Calculated properties

triclinic KAsClF3 [P-1] by r2SCAN meta-GGA => electrons per atom (filled shells, K 3p) 6.0, band centre from the valence band top (filled shells, K 3p) -11.32 eV, electrons per atom (filled shells, As 4s) 1.6, band centre from the valence band top (filled shells, As 4s) -7.31 eV, electrons per atom (filled shells, As 4p) 1.4, band centre from the valence band top (filled shells, As 4p) -4.63 eV
hexagonal SrAl [P63/mmc] by r²SCAN+rVV10 => resistivity times mean free path along worst axis 90.0 ×10⁻¹⁶ Ω m²
orthorhombic Sn3O4 [Pbam] by HSE06 hybrid DFT => computed least direct gap 1.82 eV, computed band gap with spin-orbit coupling 1.78 eV, computed least direct gap with spin-orbit coupling 1.82 eV; vs experimental value: Sn3O4 (phase not stated): optical gap = 2.62 eV (hydrothermally grown microspheres)
monoclinic Sr2CuAu6Al [C2/m] by r2SCAN meta-GGA => states at the Fermi level 0.35 per eV per atom